Formula  Space group  System  experiment  Functional  Remark  Result
HfS5TeZr2  P1, no. 1  -  -  CAM-B3LYP  doubtful: it includes the strain energy of another functional's geometry  energy of mixing from Hf3S5Te and Zr3S5Te in the R3 structure 0.280 meV/atom
In5Ni  I4/mcm, no. 140  neutral V_In defect (10-fold site), supercell size: 24 atoms  -  LDA  doubtful  density of states within about 0.4 eV of the Fermi level 0.462 states/eV per atom
HfN (hafnium(III) nitride)  P6_3/mmc, no. 194  (10-10) facet, 8.1 Å thick film  bulk HfN (Fm-3m): band gap 0 eV (a metal, no gap)  HISS  -  theoretical band gap 0.00 eV
Co3FeGe(001) surface  Cmcm, no. 63  7.9 Å thick film  -  r²SCAN  -  work function 4.70 eV